Simulation summary

PBEsol on r2SCAN+rVV10 geometries gives a shorted capacitor of polar (Pca21) Hf0.5Zr0.5O2 (001) between Ti-ended TiN(111) electrodes (8 cation planes thick, ordered alloy, rock-salt TiN strained to fit the film, abrupt single-domain model, polarization counted from cubic fluorite, polarized from bottom to top, with one added H atom between cation planes 5 and 6 from the bottom, one per 79 Å², neutral cell) (remark: not checked against measurements; the film became distorted at an interface) a defect formation energy of the additional H, from H<sub>2</sub> at 0 K, without corrections of -0.02 eV.